Computed values

HSE06//r2SCAN+rVV10 gives the reaction O(surface) + H2S(g) → S(surface) + H2O(g) on rearranged form of bare monoclinic HfO2(001), after replacing 0.9 O per nm² by S (simulation cell with a 1.05 nm² cross-section parallel to the surface) (remark: not checked against measurements) an avg. reaction energy, zero to current coverage of -0.30 eV.

rev-vdW-DF2//r2SCAN+rVV10 gives the reaction HCl(g) → HCl(surface, split or whole) on (2×1)-reconstructed Si(100) carrying one H on every dimer atom and 2.5 adsorbed HCl/nm² (simulation cell with a 1.18 nm² cross-section parallel to the surface) (remark: r2SCAN+rVV10 missed its lab check on metals; a rebuilt layer, which a real surface needn't reach) an avg. reaction energy, zero to current coverage of -0.93 eV and an incremental reaction energy, averaged from 1.7 per nm² up to this coverage of -0.75 eV.

rev-vdW-DF2//r2SCAN+rVV10 gives the reaction 1/2 H2(g) → H(surface) on H-covered Al(100) at a coverage of 6.3 H atoms/nm², starting from the clean surface (simulation cell with a 1.27 nm² cross-section parallel to the surface) (remark: r2SCAN+rVV10 missed its lab check) an avg. reaction energy, zero to current coverage of 0.03 eV and an incremental reaction energy, averaged from 3.1 per nm² up to this coverage of 0.02 eV.

rev-vdW-DF2//r2SCAN+rVV10 predicts that the reaction 1/2 O2(g) → O(surface) on initially bare Cu(111), after adsorbing 6.1 O per nm² (0.66 nm² cell) (remark: r2SCAN+rVV10 missed its lab check) has an avg. reaction energy, zero to current coverage of -1.56 eV and an incremental reaction energy, averaged from 4.6 per nm² up to this coverage of -1.25 eV.

HSE06//r2SCAN+rVV10 predicts that the reaction N(surface) + 3 HF(g) → 3 F(surface) + NH3(g) on F-substituted β-Si3N4(0001) (rearranged, initially clean, 4.0 N replaced per nm², 3 F per replaced N) (simulation cell with a 1.50 nm² cross-section parallel to the surface) (remark: not checked against measurements; a rebuilt layer, which a real surface needn't reach; its edge-sharing tetrahedra may be unusually reactive) has an avg. reaction energy, zero to current coverage of -6.25 eV and an incremental reaction energy, averaged from 2.7 per nm² up to this coverage of -4.22 eV.